Simulation summary

r2SCAN run on ScNi₅As (No. 123) finished: ω_p = 2.65 eV, RMS Fermi velocity = 3.66 ×10⁵ m/s, ρλ = 31.1 ×10⁻¹⁶ Ω m², minimum plasma frequency = 2.47 eV, ω_p,max = 2.98 eV, ρλ product along the best axis = 25.6 ×10⁻¹⁶ Ω m²
r2SCAN run on Sr₃Rh₂Zn₄ (No. 12) finished: ω_p = 4.24 eV, RMS Fermi velocity = 6.03 ×10⁵ m/s, ρλ = 17.4 ×10⁻¹⁶ Ω m², minimum plasma frequency = 3.11 eV, ω_p,max = 4.74 eV, ρλ product along the best axis = 14.3 ×10⁻¹⁶ Ω m²
r2SCAN run on MoCo2Ir (Cmcm) finished: ω_p = 2.89 eV, RMS Fermi velocity = 2.83 ×10⁵ m/s, ρλ = 19.1 ×10⁻¹⁶ Ω m², minimum plasma frequency = 2.80 eV, ω_p,max = 3.04 eV, ρλ product along the best axis = 16.2 ×10⁻¹⁶ Ω m²
r2SCAN run on LaYMg₂ (No. 225) finished: ω_p = 3.17 eV, RMS Fermi velocity = 3.12 ×10⁵ m/s, ρλ = 15.9 ×10⁻¹⁶ Ω m²